Computed values

When the O 1s core level of Pb2ZrTiO6 (I4mm) (reference: IrO2, in space group 136) is calculated with r2SCAN, the binding energy relative to the valence band maximum is 528.01 eV, the core-level binding energy shift is -1.99 eV, the core-level shift in the initial-state approximation is -2.95 eV and the final-state contribution to the core-level shift is 0.96 eV.
When free holes in GaInZnTe₄ (I4̄, tetragonal) is calculated with HSE06 + SOC, the maximum PF/τ at room temperature is 6.0 ×10¹⁰ W/(m K² s), the maximum PF/τ at 600 K is 19 ×10¹⁰ W/(m K² s) and the maximum PF/τ at 900 K is 35 ×10¹⁰ W/(m K² s).
When pyrite-type ZnS₂ is calculated with r2SCAN, the static k value is 16.
When Sr3DyRhO6 (R-3c) is calculated with r2SCAN, the 298 K rms displacement ⟨u_c²⟩^(1/2) of oxygen atoms is 0.074 Å and the root-mean-square displacement of oxygen perpendicular to the c axis at 298 K is 0.085 Å.
When Cd₃MgTe₄ (P4̄3m, cubic) is calculated with r2SCAN+rVV10 and r2SCAN, the frequency of the most intense Raman mode is 136 cm-1, the integrated intensity of the strongest Raman line as a percentage of the total is 53, the Raman efficiency of the strongest peak is 74 ×10⁻⁹ per cm per sr, the Raman efficiency summed over all modes is 140 ×10⁻⁹ per cm per sr and the isotropic average of the electronic dielectric tensor is 6.69.
We ran r2SCAN + SOC on AlGeS (R3̄m, rhombohedral) (remark: The undoped crystal's own electrons and holes change the coefficient by 10 μV/K or more up to 10¹⁸ per cm³ at 600 K and up to 10¹⁹ at 900 K, and the second set's often at heavier doping and lower temperature too. Those values hang on the gap, and on giving electrons and holes the same relaxation time. r2SCAN usually makes a gap too narrow. HSE06 gives these bands a gap of 0.78 eV) and found that its electrical conductivity per relaxation time σ/τ of the undoped material at room temperature is 0.00022 ×10¹⁸ per Ω m s, its electrical conductivity per relaxation time σ/τ of the undoped material at 600 K is 0.069 ×10¹⁸ per Ω m s and its electrical conductivity per relaxation time σ/τ of the undoped material at 900 K is 0.59 ×10¹⁸ per Ω m s.
When UScS₃ (Cmcm, orthorhombic) (temperature: 600 K) is calculated with r2SCAN, the lattice thermal conductivity along the a axis is 2.9 W m-1 K-1, the κL along b is 1.4 W m-1 K-1 and the κph ∥ c is 1.9 W m-1 K-1.
When electrons in CaAs3 (P-1) is calculated with r2SCAN + SOC (remark: The undoped crystal's own electrons and holes change the coefficient by 10 μV/K or more up to 10¹⁹ per cm³ at 300 K, up to 10²⁰ at 600 K and up to 10²⁰ at 900 K, and the second set's often at heavier doping and lower temperature too. Those values, of which some even have their sign reversed, hang on the overlap, and on giving electrons and holes the same relaxation time. r2SCAN can close a real gap), the maximum PF/τ at room temperature is 6.6 ×10¹⁰ W/(m K² s), the maximum PF/τ at 600 K is 23 ×10¹⁰ W/(m K² s) and the maximum PF/τ at 900 K is 45 ×10¹⁰ W/(m K² s).